DFT results

DFT-r2SCAN run on NbRu2P12 [C2/c] finished: universal anisotropy index A^U = 0.18
r2SCAN + spin-orbit coupling run on rhombohedral AlFe8Ti3 [R3m, no. 160] finished: magneto-crystalline anisotropy energy density K_MCA = -0.052 MJ/m³, magnetic anisotropy ΔE = -0.0064 meV per magnetic atom
r2SCAN+rVV10 run on K3Pm3US8 [R-3m] (remark: 4f levels left out) finished: DFT+SOC formation energy = -2.075 eV atom⁻¹
r2SCAN + spin-orbit coupling run on tetragonal BiCa2Ba2PO [I4mm, no. 107] (remark: The undoped crystal's own electrons and holes change the coefficient by 10 μV/K or more up to 10¹⁸ per cm³ at 300 K, up to 10¹⁹ at 600 K and up to 10¹⁹ at 900 K, and the second set's often at heavier doping and lower temperature too. Those values hang on the gap, and on giving electrons and holes the same relaxation time. r2SCAN usually makes a gap too narrow. HSE06 gives these bands a gap of 0.37 eV) finished: Sa (undoped, 300 K) = -9 μV K⁻¹
DFT-HSE06 run on tetragonal PrTeCl [P4/nmm, no. 129], valence-band holes finished: 600 K Seebeck coefficient when doped to 1e+21 carriers per cubic centimeter = 67 μV K⁻¹
DFT-HSE06 run on zircon (ZrSiO4), La–La defect pair (La_{Zr}–La_{Zr}) finished: M_tot (q = 0) = 0 μB, M_tot (q = -2) = 0 μB
DFT-r2SCAN run on amorphous Zr61Al20B19 (remark: a learned potential made the glass; the density missed its lab check) finished: mean coordination by solid-angle shells = 11.620, mean bond length by solid-angle shells = 2.952 Å
r2SCAN + spin-orbit coupling run on tetragonal AlCrCo2 [P4/mmm, no. 123] finished: orbital magnetic moment of cobalt with spins along c = 0.026 μB, orbital magnetic moment of chromium with spins along c = 0.003 μB, orbital magnetic moment of cobalt with spins along the a axis = 0.023 μB, orbital magnetic moment of chromium with spins along the a axis = -0.001 μB
DFT-HSE06 run on Ni3VSe3S [R3m] finished: theoretical Eg = 1.38 eV
DFT-r2SCAN run on orthorhombic AuAgCs2 [Amm2, no. 38], 197Au Mössbauer spectrum finished: Au quadrupole splitting = 2.45 mm/s, EFG Vzz (Au) = 20.2 ×10²¹ V/m², EFG asymmetry parameter η at the Au site = 0.95
r2SCAN+rVV10 run on tetragonal Ca4As2O(001)/spinel MgSc2S4(100) stack finished: ideal work of separation (W_sep) = 0.94 J/m2
DFT-r2SCAN run on Li4PtIrO6 [C2] finished: EFG Vzz (Ir) = -31.6 ×10²¹ V/m², EFG asymmetry parameter η at the Ir site = 0.01, magnitude of CQ(Ir) = 623 MHz, highest Ir NQR frequency = 312 MHz